Calculated properties

r2SCAN gives a dilute solid solution of iridium in titanium silicide Ti3Si (No. 194) a heat of solution of Ir of -1.76 eV, a heat of solution of Ir at saturation of 0.69 eV and a change of volume by one atom of Ir of 1.8 Å³.
r2SCAN predicts that a dilute solid solution of iridium in scandium hafnium nitride ScHf6N8 (No. 225) has a heat of solution of Ir of 1.88 eV, a heat of solution of Ir at saturation of 2.22 eV and a change of volume by one atom of Ir of -2.6 Å³.
r2SCAN gives a dilute solid solution of iridium in CoRu intermetallic (No. 51) a heat of solution of Ir of -0.34 eV, a heat of solution of Ir at saturation of -0.10 eV and a change of volume by one atom of Ir of 4.3 Å³.
r2SCAN gives a dilute solid solution of iridium in Hf6CN5 (No. 12) a heat of solution of Ir of 2.50 eV, a heat of solution of Ir at saturation of 2.94 eV and a change of volume by one atom of Ir of 4.9 Å³.
r2SCAN predicts that a dilute solid solution of iridium in Fe2Co5 intermetallic (No. 12) has a heat of solution of Ir of 0.09 eV, a heat of solution of Ir at saturation of 0.09 eV and a change of volume by one atom of Ir of 4.2 Å³.